Computed values

Task: estimate the WC result for NbZn2Al (P4/mmm).
Answer: theoretical energy band gap 0.00 eV